DFT results

* TlIn2N3O6 in C2: r²SCAN average distance from Tl to its 10 nearest neighbors 3.038 Å, average distance from In to its 10 nearest neighbors 3.031 Å